First-principles data

[PBE] ThCr2Si2-type BaPd2As2 (#139): bulk resistivity × MFP, c direction = 13.13 10⁻¹⁶ Ω m²
[PBE] AgCu2Al2 (#160): bulk resistivity × MFP, c direction = 11.42 10⁻¹⁶ Ω m²
[PBE] LaIrSi3 (#107): bulk resistivity × MFP, c direction = 19.07 10⁻¹⁶ Ω m²
[PBEsol] YNi2B2Si (#139): bulk resistivity × MFP, c direction = 13.09 10⁻¹⁶ Ω m²
[PBE+D3(BJ)] NbSe2 (niobium diselenide) (#194), at 1 GPa: bulk resistivity × MFP, c direction = 29.17 10⁻¹⁶ Ω m²
[PBEsol] Nb2C (P-3m1), on the lattice of Sc2C: bulk resistivity × MFP, c direction = 15.99 10⁻¹⁶ Ω m²
[PBEsol] LaRu2P2 (#139), on the lattice of LaNi2P2: bulk resistivity × MFP, c direction = 10.39 10⁻¹⁶ Ω m²
[PBEsol] HfTi2N3 (P-3m1): bulk resistivity × MFP, c direction = 8.448 10⁻¹⁶ Ω m²